According to DFT-r2SCAN, the (001) surface plane of Ir₈Al in I4/mmm, no. 139 (7.7 Å slab) has a surface energy of 2.90 J/m².

According to DFT-HSE06, In3AlSb4 in R3m (remark: doubtful: it includes the strain energy of another functional's geometry) has a formation energy of -0.23 eV per atom.

According to SevenNet-0 (machine-learned potential), LiFeSn2O6 in R3 has a shear modulus (Hill average) of 62.53 GPa, a Young's modulus (Hill average) of 160.6 GPa, an elastic constant C11 of 215.2 GPa, an elastic constant C12 of 90.92 GPa, an elastic constant C13 of 79.39 GPa and an elastic constant C33 of 190.9 GPa.

At the DFT-PBEsol level, an Ag_Au[0] center in HfAuAg in P4/nmm, no. 129 (relative to the pure elements, supercell of 24 atoms) shows a formation energy of 0.76 eV.

At the DFT-HSE06 level, a v_Ag[0] center in La₃RhAg₂In₃ in P31m, no. 157 (27-atom supercell) shows a density of states within about 0.4 eV of the Fermi level of 0.752 states/eV per atom.

According to DFT-r2SCAN, a Ga_Si center in monoclinic Cu₂SiS₃ (1 in every 6 substituted) has a lattice constant a of 6.339 Å, a lattice constant b of 11.12 Å, a lattice constant c of 6.312 Å, a mean distance from the doped site to its 4 nearest neighbours of 2.290 Å and a change in volume per atom of 0.898 %.

According to optB88-vdW, As substituting for Te (site 2 of 4) in Hf3ZrSe4Te4 in P3m1 (1 in 12) has a density of states within about 0.4 eV of the Fermi level of 0.251 states/eV per atom.

According to DFT (LDA), a v_N[0] center in Cr₂RhN in P6̄m2, no. 187 (relative to the pure elements, supercell of 36 atoms) (remark: doubtful: it includes the strain energy of another functional's geometry) has a formation energy of 3.54 eV.